DFT results

crystal; symmetry; functional; bulk modulus B_0 [GPa]
Sr2Cu3O5; Cmmm; r2SCAN meta-GGA; 116
Gd2ReO5; P4/n; r2SCAN meta-GGA; 145
LaZn3As3; Pnma; r2SCAN meta-GGA; 70
TiCuSi; P-62m; r2SCAN meta-GGA; 151
La4GeP2Se; P2/m; r2SCAN+rVV10; 72
Nb3Mn8Zn; Cm; r2SCAN meta-GGA; 88
La3SnS2; Immm; r2SCAN+rVV10; 68
Sr6BiAl(BO3)6; R-3; r2SCAN meta-GGA; 89